Calculated properties

| Formula | Case | Method | Remark | Pseudocubic short-axis length [Å] | Intermediate pseudocubic lattice constant [Å] | Longest cell edge in the pseudocubic setting [Å] |
|---|---|---|---|---|---|---|
| baddeleyite-type (P21/c) Hf0.5Zr0.5O2 with 12.5% V substitution and 3.12% charge-compensating vacancies, both as a share of cation sites | stress-free, one quasi-random Zr14Hf13V4O64 cell | r²SCAN+rVV10 | not checked against measurements | 5.077 | 5.133 | 5.332 |
| Al-doped m-Hf0.5Zr0.5O2 (P21/c), 6.25 cat% Al, with 1.56% compensating O vacancies | clamped to the polar phase's (001) plane at -3% biaxial strain, in its own lowest orientation, one quasi-random Hf15Zr15Al2O63 cell | r2SCAN meta-GGA | not checked against measurements | 4.879 | 5.103 | 5.412 |
| polar Pca2₁ phase of ZrO2 with 3.12 cat.% Ca and compensating vacancies on 1.56% of O sites | clamped to the polar phase's (111) plane at -1% biaxial strain, in its own lowest orientation, one quasi-random Zr31CaO63 cell | DFT (PBEsol) | not checked against measurements | 5.040 | 5.075 | 5.236 |
| antipolar orthorhombic (Pbca) HfO2 doped with 6.25 cat.% Mn, charge-compensated by oxygen vacancies on 3.12% of the O sites | stress-free, one quasi-random Hf30Mn2O62 cell | r2SCAN meta-GGA | not checked against measurements | 4.998 | 5.086 | 5.227 |
| Mg-doped m-Hf0.5Zr0.5O2 (P21/c), 3.12 cat% Mg, with 1.56% compensating O vacancies | clamped to the polar phase's (001) plane at -3% biaxial strain, in its own lowest orientation, one quasi-random Zr16Hf15MgO63 cell | DFT (PBEsol) | not checked against measurements | 4.882 | 5.077 | 5.404 |
| monoclinic HfO2, space group P21/c, with Ti substituted on 6.25% of the cation sublattice | clamped to the polar phase's (111) plane at -3% biaxial strain, in its own lowest orientation, one quasi-random Hf30Ti2O64 cell | DFT (PBEsol) | not checked against measurements; the monoclinic phase is strongly distorted | 4.997 | 5.112 | 5.317 |
| antipolar orthorhombic ZrO2 (Pbca) with 3.12% of the cations replaced by Ga and 1.56% of the anions by F | stress-free, one quasi-random Zr31GaO63F cell | r²SCAN+rVV10 | not checked against measurements | 5.027 | 5.081 | 5.255 |
| La,Ta co-doped antipolar orthorhombic Pbca ZrO2 with 12.5% La and 12.5% Ta on the cation sites | stress-free, one quasi-random Zr24La4Ta4O64 cell | r2SCAN meta-GGA | not checked against measurements | 5.111 | 5.162 | 5.304 |
| monoclinic (P21/c) ZrO2 with Er on 12.5% of the cation sites and compensating vacancies on 3.12% of the O sites | stress-free, one quasi-random Zr28Er4O62 cell | DFT (PBEsol) | not checked against measurements | 5.173 | 5.220 | 5.323 |
| aluminum and gadolinium co-doped monoclinic HfO2 (P21/c) on 3.12% and 3.12% of cation sites respectively, with 1.56% of O sites vacant for charge compensation | stress-free, one quasi-random Hf30AlGdO63 cell | r²SCAN+rVV10 | not checked against measurements | 5.104 | 5.179 | 5.252 |
| Sr-doped m-ZrO2 (P21/c), 3.12 cat% Sr, with 1.56% compensating O vacancies | clamped to the polar phase's (001) plane at -1% biaxial strain, in its own lowest orientation, one quasi-random Zr31SrO63 cell | r2SCAN meta-GGA | not checked against measurements | 5.027 | 5.244 | 5.364 |
| Ca/Ta co-doped tetragonal ZrO2 (P42/nmc) with 3.12% Ca and 6.25% Ta on the cation sites | stress-free, one quasi-random Zr29Ta2CaO64 cell | r²SCAN+rVV10 | not checked against measurements | 5.079 | 5.090 | 5.197 |
| HfO2 in the tetragonal P42/nmc structure with Yb replacing 12.5% of the cations, charge-balanced by vacancies on 3.12% of the O sites | stress-free, one quasi-random Hf28Yb4O62 cell | DFT (PBEsol) | not checked against measurements; the tetragonal cell is distorted, and is tetragonal only on average | 5.090 | 5.099 | 5.109 |
| Y/Nb co-substituted HfO2 (monoclinic, P21/c) with cation fractions of 3.12% and 3.12%, respectively | stress-free, one quasi-random Hf30YNbO64 cell | r2SCAN meta-GGA | not checked against measurements | 5.119 | 5.187 | 5.298 |
| aluminum and scandium co-doped monoclinic ZrO2 (P21/c) on 3.12% and 3.12% of cation sites respectively, with 1.56% of O sites vacant for charge compensation | stress-free, one quasi-random Zr30AlScO63 cell | DFT-LDA | not checked against measurements | 5.087 | 5.162 | 5.227 |
| antipolar orthorhombic ZrO2 (Pbca) with 6.25% of the cations replaced by Y and 3.12% of the anions by F | stress-free, one quasi-random Zr30Y2O62F2 cell | DFT (PBEsol) | not checked against measurements | 5.039 | 5.096 | 5.263 |